Calculated properties

Within DFT (LDA), NiRu₃GeSi₃ in Pm (on the lattice of Pt3NiGeSi3) is found to have a density of states within about 0.2 eV of the Fermi level of 0.774 states/eV per atom.